Calculated properties

AuZnF3 [P2_1/m, #11] | r2SCAN | density: 7.65 g/cm³ | energy above competing phases: 87 meV/atom | cohesive energy: 3.29 eV/atom
RhV6Hf [P4/nmm, #129] | r2SCAN | density: 8.42 g/cm³ | energy above competing phases: 68 meV/atom | cohesive energy: 5.16 eV/atom | states at Fermi level: 1.09 per eV per atom